Be2SSe in No. 122, at 15 GPa by r²SCAN => cell parameter a 4.802 angstrom, cell parameter along the c axis 9.599 angstrom, crystallographic density Dx 3.873 g/cm3, average distance from each atom to its closest neighbor 2.054 angstrom, minimum distance from Se to its nearest neighbors 2.132 angstrom, maximum distance from Se to its first-shell neighbors 2.132 angstrom
Cs2GeCl4Br2 in I4/mmm by r²SCAN (remark: without LO-TO splitting) => ω_max(Γ) 284 1/cm
In4Bi intermetallic in No. 164 by MACE-MPA-0 (machine-learned potential) => C44 3.29 GPa, isotropic Poisson ratio (VRH) 0.444, longitudinal acoustic velocity (polycrystalline average) 2.191 km s⁻¹, isotropic aggregate VS 0.697 km s⁻¹, Debye temperature derived from elastic moduli 77.07 K
ScPdIn2 intermetallic in No. 123 by PET-MAD-S 1.6 (machine-learned potential) => E_f -0.55 eV/atom
CdSnTeO6 in No. 149 by SCAN+rVV10 => V/N 12.8 A^3/atom
Mg2In2S3Te2 in No. 164 by r2SCAN+D3(BJ) (remark: without LO-TO splitting) => ω_max(Γ) 395 1/cm
Ca4ZnSe5 in I-4m2 by WC => calculated Eg (direct) 2.192 eV
Sc2Co3Ir3B4 (scandium cobalt iridium boride) in No. 65 by HSE (remark: doubtful: it relaxed to a cell whose proportions differ from the given one's by over 8%) => longitudinal acoustic velocity (polycrystalline average) 6.455 km s⁻¹, isotropic aggregate VS 3.633 km s⁻¹, Debye temperature derived from elastic moduli 533.2 K
HfTi4Mn intermetallic in No. 2 by HSE => N(E) within ~0.4 eV of EF 0.512 states/eV per atom
YAu5 intermetallic in No. 216 by GGA-PBEsol => V/N 18.9 A^3/atom
Ba2CoSn intermetallic in No. 160 by PET-OMat-S (machine-learned potential) => lowest optical phonon frequency at Γ (imaginary shown as negative) 47.60 1/cm
Mg2Pt intermetallic in No. 140 by GGA-PBEsol => phonon-limited in-plane resistivity ρab at 300 K 7.138 micro-ohm cm, c-axis electron-phonon resistivity at 300 K 12.08 micro-ohm cm, electron-phonon coupling constant λ 0.194, conduction-electron mean free path at 300 K 19.68 nm